r2SCAN+rVV10 predicts that melt-quenched amorphous Ga–Ge–Se (22 at.% Ga, 15 at.% Ge and 63 at.% Se) (remark: a learned potential made the glass; this method failed its lab check; its conductivities tend to be low) has a κ<sub>AF</sub>(100 K) of 0.165 W/m·K, a κ<sub>AF</sub>(150 K) of 0.179 W/m·K, a κ<sub>AF</sub>(200 K) of 0.185 W/m·K, a κ<sub>AF</sub>(250 K) of 0.188 W/m·K, a κ<sub>AF</sub>(400 K) of 0.192 W/m·K and a κ<sub>AF</sub>(500 K) of 0.193 W/m·K. r2SCAN+rVV10 gives melt-quenched amorphous Ge–Si–S (40 at.% Ge, 23 at.% Si and 37 at.% S) (remark: a learned potential made the glass) a harmonic c<sub>V</sub> at 500 K of 0.499 J/(g K) and a harmonic c<sub>V</sub> at 600 K of 0.507 J/(g K). r²SCAN predicts that Au<sub>Hf</sub> in melt-quenched amorphous HfO (atomic ratio Hf:O = 33.3:66.7) (averaged over sites, Fermi level at the valence band maximum, referenced to fcc Au and hcp Hf) (remark: the same calculation in HSE06 failed its lab check; a learned potential made the glass) has a formation energy E^f[X^q] at q = 0 of 12.29 eV, a formation energy E^f[X^q] at q = -1 of 12.61 eV, a formation energy E^f[X^q] at q = -2 of 14.81 eV and a formation energy E^f[X^q] at q = -3 of 16.70 eV. r2SCAN+rVV10 predicts that melt-quenched amorphous HfLaAlZrON (14.5 at.% Hf, 12.2 at.% La, 9.8 at.% Al, 2.7 at.% Zr, 47.4 at.% O and 13.4 at.% N) (remark: a learned potential made the glass; this method failed its lab check; its conductivities tend to be low) has a κ<sub>AF</sub>(600 K) of 0.860 W/m·K.